| Formula | System | Method | Remark | Result |
|---|---|---|---|---|
| amorphous oxide of In and Zn in the atomic ratio 5:1 | O atom (neighbours In at 2.12 Å (which has 5 O), In at 2.19 Å (4 O), In at 2.33 Å (5 O), Zn at 2.37 Å (4 O); 2.43 Å from the defect) at an O vacancy (charge +2; the missing O was bonded to 3 In; nearest metals In at 2.3 Å, In at 2.5 Å, In at 2.8 Å, In at 3.2 Å and In at 3.2 Å), 1 eV broadening, energy scale calibrated to ZnO's measured peak | r2SCAN with half a core hole | not checked against measurements; a learned potential made the glass | X-ray absorption cross-section σ at O K-edge peak 1 of 2 1.27 Mb; O K-edge XAS peak cross-section (peak 2 of 2) 0.48 Mb |
| amorphous oxide of Ga and Zn in the atomic ratio 2:1 | O atom (neighbours Ga at 1.83 Å (which has 4 O), Ga at 1.87 Å (5 O), Zn at 1.98 Å (4 O)), defect-free, quenched sample 3, 1 eV broadening, energy scale calibrated to ZnO's measured peak | r2SCAN with a full core hole | not checked against measurements; a learned potential made the glass | X-ray absorption cross-section σ at O K-edge peak 1 of 2 1.14 Mb; O K-edge XAS peak cross-section (peak 2 of 2) 0.94 Mb |
| amorphous InGaZnO4 with a low mass density of 5.53 g cm⁻³ | O atom (of a hydroxyl; neighbours Zn at 1.97 Å (which has 4 O), Ga at 2.21 Å (5 O), In at 2.25 Å (6 O); H at 0.968 Å; 0.97 Å from the defect) at interstitial H (charge +1; as a hydroxyl; nearest metals Zn at 2.5 Å, Ga at 2.7 Å, In at 2.8 Å, Zn at 2.9 Å and Zn at 3.0 Å), 1 eV broadening, energy scale calibrated to ZnO's measured peak | LAK with a full core hole on r2SCAN geometries | not checked against measurements; a learned potential made the glass | X-ray absorption cross-section σ at O K-edge peak 1 of 3 1.32 Mb; O K-edge XAS peak cross-section (peak 2 of 3) 0.69 Mb; σ_peak (O K-edge XAS, peak 3 of 3) 0.66 Mb |
| non-crystalline In–Ga–Zn oxide with [In]:[Ga]:[Zn] = 1:2:1 | O atom (of a hydroxyl; neighbours Ga at 1.89 Å (which has 4 O), In at 2.23 Å (6 O); H at 0.975 Å; 0.98 Å from the defect) at interstitial H (charge +1; as a hydroxyl; nearest metals Ga at 2.5 Å, In at 2.7 Å, In at 3.0 Å, Zn at 3.0 Å and Ga at 3.1 Å), 1 eV broadening, energy scale calibrated to ZnO's measured peak | LAK with a full core hole on r2SCAN geometries | not checked against measurements; a learned potential made the glass | X-ray absorption cross-section σ at O K-edge peak 1 of 3 1.53 Mb; O K-edge XAS peak cross-section (peak 2 of 3) 1.17 Mb; σ_peak (O K-edge XAS, peak 3 of 3) 0.41 Mb |
| non-crystalline In–Ga–Zn oxide with [In]:[Ga]:[Zn] = 2:1:2 | mean spectrum of 56 random O atoms, defect-free, 1 eV broadening, energy scale calibrated to ZnO's measured peak | LAK with a full core hole on r2SCAN geometries | not checked against measurements; a learned potential made the glass | O K-edge peak absorption cross section (single peak) 0.91 Mb |
| amorphous oxide of Ga and Zn in the atomic ratio 5:1 | O atom (neighbours Ga at 1.85 Å (which has 4 O), Ga at 1.88 Å (5 O), Zn at 2.02 Å (4 O)), defect-free, quenched sample 1, 1 eV broadening, energy scale calibrated to ZnO's measured peak | r2SCAN with a full core hole | not checked against measurements; a learned potential made the glass | X-ray absorption cross-section σ at O K-edge peak 1 of 3 1.36 Mb; O K-edge XAS peak cross-section (peak 2 of 3) 1.09 Mb; σ_peak (O K-edge XAS, peak 3 of 3) 0.58 Mb |
| amorphous Ga-Zn oxide (Ga:Zn = 1:5) | O atom (of a hydroxyl; neighbours Zn at 2.02 Å (which has 4 O), Zn at 2.06 Å (5 O), Zn at 2.06 Å (4 O); H at 0.975 Å; 0.97 Å from the defect) at interstitial H (charge +1; as a hydroxyl; nearest metals Zn at 2.4 Å, Zn at 2.4 Å, Zn at 2.5 Å, Zn at 2.6 Å and Zn at 2.8 Å), 1 eV broadening, energy scale calibrated to ZnO's measured peak | r2SCAN with a full core hole | not checked against measurements; a learned potential made the glass; includes a lasting rearrangement of the glass | X-ray absorption cross-section σ at O K-edge peak 1 of 4 1.27 Mb; O K-edge XAS peak cross-section (peak 2 of 4) 1.34 Mb; σ_peak (O K-edge XAS, peak 3 of 4) 0.43 Mb; peak absorption cross section σ_peak at the oxygen K edge (4th peak out of 4) 0.41 Mb |
| non-crystalline In–Ga–Zn oxide with [In]:[Ga]:[Zn] = 2:3:1 | O atom (neighbours Ga at 1.80 Å (which has 5 O), In at 2.04 Å (6 O), Zn at 2.13 Å (6 O)), defect-free, quenched sample 1, 1 eV broadening, energy scale calibrated to ZnO's measured peak | LAK with a full core hole on r2SCAN geometries | not checked against measurements; a learned potential made the glass | X-ray absorption cross-section σ at O K-edge peak 1 of 4 0.99 Mb; O K-edge XAS peak cross-section (peak 2 of 4) 0.77 Mb; σ_peak (O K-edge XAS, peak 3 of 4) 0.65 Mb; peak absorption cross section σ_peak at the oxygen K edge (4th peak out of 4) 0.41 Mb |
| glassy Ga2O3 | O atom (of a hydroxyl; neighbours Ga at 1.85 Å (which has 4 O), Ga at 1.93 Å (5 O); H at 1.021 Å; 1.02 Å from the defect) at interstitial H (charge +1; as a hydroxyl; nearest metals Ga at 2.3 Å, Ga at 2.3 Å, Ga at 2.5 Å, Ga at 2.5 Å and Ga at 3.1 Å), 1 eV broadening, energy scale calibrated to ZnO's measured peak | r2SCAN with a full core hole | not checked against measurements; a learned potential made the glass | X-ray absorption cross-section σ at O K-edge peak 1 of 4 0.77 Mb; O K-edge XAS peak cross-section (peak 2 of 4) 1.02 Mb; σ_peak (O K-edge XAS, peak 3 of 4) 1.29 Mb; peak absorption cross section σ_peak at the oxygen K edge (4th peak out of 4) 0.46 Mb |
| amorphous oxide of In and Ga in the atomic ratio 1:5 | mean spectrum of 8 random O atoms, defect-free, quenched sample 2, 1 eV broadening, energy scale calibrated to ZnO's measured peak | LAK with a full core hole on r2SCAN geometries | not checked against measurements; a learned potential made the glass | X-ray absorption cross-section σ at O K-edge peak 1 of 2 1.15 Mb; O K-edge XAS peak cross-section (peak 2 of 2) 0.75 Mb |
| amorphous oxide of In and Ga in the atomic ratio 2:1 | O atom (neighbours Ga at 1.95 Å (which has 5 O), In at 2.13 Å (6 O), In at 2.16 Å (6 O), In at 2.22 Å (6 O)), defect-free, quenched sample 7, 1 eV broadening, energy scale calibrated to ZnO's measured peak | r2SCAN with a full core hole | not checked against measurements; a learned potential made the glass | X-ray absorption cross-section σ at O K-edge peak 1 of 3 0.95 Mb; O K-edge XAS peak cross-section (peak 2 of 3) 0.75 Mb; σ_peak (O K-edge XAS, peak 3 of 3) 0.84 Mb |
| amorphous oxide of In and Ga in the atomic ratio 1:2 | O atom (neighbours Ga at 1.82 Å (which has 3 O), Ga at 1.89 Å (5 O), In at 2.10 Å (6 O); 2.7 Å from the defect) at an O vacancy (charge 0; the missing O was bonded to 3 Ga; nearest metals Ga at 1.4 Å, Ga at 1.6 Å, Ga at 2.3 Å, In at 3.2 Å and In at 3.7 Å), 1 eV broadening, energy scale calibrated to ZnO's measured peak | r2SCAN with half a core hole | not checked against measurements; a learned potential made the glass; includes a lasting rearrangement of the glass | O K-edge peak absorption cross section (single peak) 1.25 Mb |
| non-crystalline In–Ga–Zn oxide with [In]:[Ga]:[Zn] = 1:1:2 | mean spectrum of 8 random O atoms, defect-free, quenched sample 7, 1 eV broadening, energy scale calibrated to ZnO's measured peak | LAK with a full core hole on r2SCAN geometries | not checked against measurements; a learned potential made the glass | X-ray absorption cross-section σ at O K-edge peak 1 of 2 0.98 Mb; O K-edge XAS peak cross-section (peak 2 of 2) 0.79 Mb |
| amorphous oxide of In and Zn in the atomic ratio 1:5 | O atom (neighbours Zn at 1.94 Å (which has 4 O), Zn at 1.95 Å (4 O), Zn at 2.09 Å (5 O), In at 2.15 Å (5 O)), defect-free, quenched sample 4, 1 eV broadening, energy scale calibrated to ZnO's measured peak | LAK with a full core hole on r2SCAN geometries | not checked against measurements; a learned potential made the glass | X-ray absorption cross-section σ at O K-edge peak 1 of 2 0.80 Mb; O K-edge XAS peak cross-section (peak 2 of 2) 0.86 Mb |
| amorphous oxide of In and Zn in the atomic ratio 1:2 | O atom (neighbours Zn at 1.98 Å (which has 4 O), Zn at 1.99 Å (4 O), Zn at 2.02 Å (4 O), In at 2.15 Å (5 O)), defect-free, quenched sample 4, 1 eV broadening, energy scale calibrated to ZnO's measured peak | LAK with a full core hole on r2SCAN geometries | not checked against measurements; a learned potential made the glass | O K-edge peak absorption cross section (single peak) 1.15 Mb |
| glassy In2O3 | O atom (neighbours In at 2.09 Å (which has 4 O), In at 2.22 Å (6 O), In at 2.24 Å (6 O), In at 2.45 Å (6 O)), defect-free, quenched sample 7, 1 eV broadening, energy scale calibrated to ZnO's measured peak | r2SCAN with a full core hole | not checked against measurements; a learned potential made the glass | X-ray absorption cross-section σ at O K-edge peak 1 of 2 1.18 Mb; O K-edge XAS peak cross-section (peak 2 of 2) 0.58 Mb |